DFT results

r²SCAN predicts that a Ga atom (neighbours O at 1.81, 1.81, 1.85 and 1.94 Å; nearest metal Zn at 3.02 Å; 2.34 Å from the defect) at interstitial H (charge +1; as a hydroxyl; nearest metals Ga at 2.3 Å, Zn at 2.6 Å, In at 2.6 Å, Zn at 3.1 Å and Zn at 3.4 Å) in amorphous InGaZnO4 of low density (5.24 g/cm³) (remark: not checked against measurements; a learned potential made the glass; without the cell's charged background, about 0.2 eV higher per unit of positive charge; with the core hole its sign may differ) has a Ga 1s BE shift (initial state only) vs. mean Ga BE of the defect-free film of -0.05 eV and a change in the atom's initial-state Ga 1s binding energy on introducing the defect of 0.75 eV.
r²SCAN predicts that a Ga atom (with a share of the trapped electrons; neighbours O at 1.91, 1.92 and 1.95 Å; nearest metal Zn at 2.37 Å; 2.94 Å from the defect) at interstitial H (charge -1; as a hydroxyl; nearest metals Ga at 2.3 Å, Zn at 2.5 Å, Ga at 2.8 Å, Zn at 2.8 Å and Ga at 2.9 Å) in a-In–Ga–Zn–O with cation ratio In:Ga:Zn = 1:3:2 (remark: not checked against measurements; a learned potential made the glass; metals trap two of the electrons, and in HSE06 such forms are almost never as stable as charge +1; without the cell's charged background, about 0.2 eV higher per unit of positive charge; with the core hole its sign may differ) has a Ga 1s BE shift (initial state only) vs. mean Ga BE of the defect-free film of -0.36 eV and a change in the atom's initial-state Ga 1s binding energy on introducing the defect of -0.49 eV.
r²SCAN gives a Ga atom (bonded to 5 O; 3.47 Å from the defect) at an O vacancy (charge +2; the missing O was bonded to 3 In and 1 Ga; nearest metals Ga at 2.0 Å, In at 2.3 Å, In at 2.5 Å, In at 2.7 Å and In at 3.3 Å) in amorphous In-Ga oxide (In:Ga = 1:1) (remark: not checked against measurements; a learned potential made the glass; without the cell's charged background, about 0.2 eV higher per unit of positive charge; with the core hole its sign may differ) a Ga 1s BE shift (initial state only) vs. mean Ga BE of the defect-free film of 0.19 eV and a change in the atom's initial-state Ga 1s binding energy on introducing the defect of 0.23 eV.
r²SCAN predicts that a Ga atom (bonded to 5 O; 3.48 Å from the defect) at an O vacancy (charge +2; the missing O was bonded to 3 Ga; nearest metals Ga at 2.2 Å, Ga at 2.4 Å, Ga at 2.7 Å, Ga at 3.4 Å and Ga at 3.5 Å) in amorphous Ga₂O₃ (remark: not checked against measurements; a learned potential made the glass; without the cell's charged background, about 0.2 eV higher per unit of positive charge; with the core hole its sign may differ) has a Ga 1s BE shift (initial state only) vs. mean Ga BE of the defect-free film of 0.01 eV and a change in the atom's initial-state Ga 1s binding energy on introducing the defect of -0.01 eV.
r²SCAN predicts that a Ga atom (with a share of the trapped electrons; neighbours O at 1.90, 1.98, 2.01 and 2.11 Å; nearest metal Ga at 2.61 Å; 1.56 Å from the defect) at an O vacancy (charge 0; the missing O was bonded to 3 Ga; nearest metals Ga at 1.4 Å, Ga at 1.6 Å, Ga at 2.3 Å, Ga at 3.4 Å and Zn at 3.4 Å) in gallium zinc oxide (amorphous, 2 Ga per 1 Zn) (remark: not checked against measurements; a learned potential made the glass; with the core hole its sign may differ) has a Ga 1s BE shift (initial state only) vs. mean Ga BE of the defect-free film of 0.16 eV and a change in the atom's initial-state Ga 1s binding energy on introducing the defect of 0.20 eV.
r²SCAN gives a Ga atom (bonded to 4 O; 3.69 Å from the defect) at an O vacancy holding two H (charge 0; as two H on metals; the missing O was bonded to 1 In and 3 Ga; nearest metals Ga at 2.1 Å, Ga at 2.1 Å, In at 2.3 Å, Ga at 2.8 Å and In at 3.5 Å) in indium gallium oxide (amorphous, 1 In per 5 Ga) (remark: not checked against measurements; a learned potential made the glass; with the core hole its sign may differ) a Ga 1s BE shift (initial state only) vs. mean Ga BE of the defect-free film of 0.01 eV and a change in the atom's initial-state Ga 1s binding energy on introducing the defect of -0.16 eV.
r²SCAN predicts that a Ga atom (bonded to 4 O; 3.53 Å from the defect) at an O vacancy holding one H (charge +1; as H on metal; the missing O was bonded to 2 In, 1 Ga and 1 Zn; nearest metals Zn at 1.8 Å, In at 2.0 Å, In at 2.1 Å, Ga at 2.8 Å and Ga at 3.5 Å) in a-In–Ga–Zn–O with cation ratio In:Ga:Zn = 3:1:2 (remark: not checked against measurements; a learned potential made the glass; without the cell's charged background, about 0.2 eV higher per unit of positive charge; with the core hole its sign may differ) has a Ga 1s BE shift (initial state only) vs. mean Ga BE of the defect-free film of -0.18 eV and a change in the atom's initial-state Ga 1s binding energy on introducing the defect of 0.01 eV.
r²SCAN predicts that a Ga atom (bonded to 5 O; 3.58 Å from the defect) at interstitial H (charge -1; as a hydroxyl; nearest metals Ga at 2.4 Å, In at 2.6 Å, In at 2.7 Å, In at 3.2 Å and In at 3.2 Å) in a-In–Ga–Zn–O with cation ratio In:Ga:Zn = 2:2:1 (remark: not checked against measurements; a learned potential made the glass; metals trap two of the electrons, and in HSE06 such forms are almost never as stable as charge +1; includes a lasting rearrangement of the glass; without the cell's charged background, about 0.2 eV higher per unit of positive charge; with the core hole its sign may differ) has a Ga 1s BE shift (initial state only) vs. mean Ga BE of the defect-free film of -0.17 eV and a change in the atom's initial-state Ga 1s binding energy on introducing the defect of -0.08 eV.
r²SCAN predicts that a Ga atom (bonded to 4 O; 3.81 Å from the defect) at an O vacancy (charge 0; the missing O was bonded to 1 Ga and 3 Zn; nearest metals Zn at 1.5 Å, Ga at 1.5 Å, Zn at 2.0 Å, Zn at 2.3 Å and Zn at 3.4 Å) in a-In–Ga–Zn–O with cation ratio In:Ga:Zn = 1:3:6 (remark: not checked against measurements; a learned potential made the glass; with the core hole its sign may differ) has a Ga 1s BE shift (initial state only) vs. mean Ga BE of the defect-free film of 0.03 eV and a change in the atom's initial-state Ga 1s binding energy on introducing the defect of 0.07 eV.
r²SCAN gives a Ga atom (bonded to 5 O; 3.77 Å from the defect) at an O vacancy holding one H (charge +1; as H on metal; the missing O was bonded to 3 In and 1 Zn; nearest metals In at 1.9 Å, In at 2.2 Å, In at 2.3 Å, Ga at 3.5 Å and Zn at 3.5 Å) in a-In–Ga–Zn–O with cation ratio In:Ga:Zn = 2:1:1 (remark: not checked against measurements; a learned potential made the glass; includes a lasting rearrangement of the glass; without the cell's charged background, about 0.2 eV higher per unit of positive charge; with the core hole its sign may differ) a Ga 1s BE shift (initial state only) vs. mean Ga BE of the defect-free film of 0.29 eV and a change in the atom's initial-state Ga 1s binding energy on introducing the defect of 0.07 eV.
r²SCAN gives a Ga atom (with a share of the trapped electrons; neighbours O at 1.86, 1.89 and 1.90 Å; nearest metal In at 2.59 Å; 1.49 Å from the defect) at an O vacancy (charge 0; the missing O was bonded to 2 In and 1 Ga; nearest metals Ga at 1.5 Å, In at 1.8 Å, Zn at 3.2 Å, In at 3.3 Å and Zn at 3.4 Å) in a-In–Ga–Zn–O with cation ratio In:Ga:Zn = 5:1:6 (remark: not checked against measurements; a learned potential made the glass; includes a lasting rearrangement of the glass; with the core hole its sign may differ) a Ga 1s BE shift (initial state only) vs. mean Ga BE of the defect-free film of 0.03 eV and a change in the atom's initial-state Ga 1s binding energy on introducing the defect of -0.18 eV.
r²SCAN gives a Ga atom (bonded to 5 O; 3.88 Å from the defect) at an O vacancy holding one H (charge +1; as H on metal; the missing O was bonded to 1 In and 2 Ga; nearest metals Ga at 1.8 Å, Ga at 2.2 Å, In at 2.3 Å, In at 3.2 Å and Ga at 3.2 Å) in amorphous In-Ga oxide (In:Ga = 3:1) (remark: not checked against measurements; a learned potential made the glass; without the cell's charged background, about 0.2 eV higher per unit of positive charge; with the core hole its sign may differ) a Ga 1s BE shift (initial state only) vs. mean Ga BE of the defect-free film of -0.15 eV and a change in the atom's initial-state Ga 1s binding energy on introducing the defect of 0.06 eV.